formula	space group	system	theory	remark	result
trigonal CSi3	P3m1, trigonal	neutral V_Si (site 5 of 6), 32-atom simulation cell, -0.5% equibiaxial strain parallel to (0001)	GGA-PBEsol	doubtful	density of states within about 0.4 eV of the Fermi level 0.201 states/eV per atom
tetragonal LiAlSi	P4/nmm, tetragonal	neutral Li_Si, 24-atom simulation cell	r²SCAN	-	density of states within about 0.4 eV of the Fermi level 0.191 states/eV per atom
hexagonal TaWS2Se2	P-6m2, hexagonal	neutral Ta_W, 24-atom simulation cell	DFT-LDA	-	density of states within about 0.4 eV of the Fermi level 0.470 states/eV per atom
orthorhombic Au3Cu3Sn2	Amm2, orthorhombic	Ag_Au (site 2 of 2), with 8.33% silver	GGA-PBEsol	-	density of states within about 0.4 eV of the Fermi level 0.274 states/eV per atom
B2 CoAl	Pm-3m	neutral Co-on-Al antisite, 32-atom cell	DFT-LDA	-	density of states within about 0.4 eV of the Fermi level 0.620 states/eV per atom; spin polarisation near the Fermi level -14.56 %; net spin moment of the cell 2.458 μB; largest spin moment on one atom 1.383 μB
CuSn4	Ccce	-	GGA-PBE	-	density of states within about 0.4 eV of the Fermi level 0.427 states/eV per atom
rhombohedral ordered Zr0.5Ti0.5N	R-3m, rhombohedral	Hf_Zr, 1 out of 7	WC	-	density of states within about 0.4 eV of the Fermi level 0.388 states/eV per atom
orthorhombic ordered Sn0.5Si2.5C	Amm2, orthorhombic	-	GGA-PBEsol	doubtful: the average over energy may be far from the value at the Fermi level itself, and can even change the other way	density of states within about 0.4 eV of the Fermi level 0.216 states/eV per atom
cubic Ni2AuSn	Fm-3m, cubic	-	GGA-PBEsol	-	density of states within about 0.4 eV of the Fermi level 0.515 states/eV per atom
monoclinic Ti3PdSi4	Pm, monoclinic	Bi_Si (site 4 of 4), with 25% bismuth	optB88-vdW	-	density of states within about 0.4 eV of the Fermi level 0.610 states/eV per atom
C15 ZrMo2	Fd-3m	Hf substituting for Zr, 1 in 8	DFT-LDA	-	density of states within about 0.4 eV of the Fermi level 0.643 states/eV per atom
gold	-	neutral H_i, 27-atom simulation cell	GGA-PBE	doubtful	density of states within about 0.4 eV of the Fermi level 0.284 states/eV per atom